Computed values

| Compound | Symmetry | Method | Heat of formation [eV per atom] |
|---|---|---|---|
| Y2NiCrO6 | P21/c | r2SCAN meta-GGA | -2.87 |
| Ag<sub>5</sub>Ru<sub>2</sub>La<sub>12</sub> | #71 | r2SCAN meta-GGA | -0.22 |
| InCa<sub>2</sub>RbI<sub>6</sub> | #11 | r2SCAN+rVV10 | -1.56 |
| MoVFeO<sub>7</sub> | #9 | r2SCAN+U | -1.96 |
| Hf<sub>2</sub>BaO<sub>5</sub> | #140 | r2SCAN meta-GGA | -3.50 |
| Cs<sub>6</sub>Te<sub>2</sub>S | #71 | DFT (PBE) | -1.02 |
| BeHfF6 | I-4 | r2SCAN meta-GGA | -3.73 |
| Sn<sub>3</sub>Al<sub>3</sub>Sc<sub>10</sub> | #189 | DFT (PBE) | -0.50 |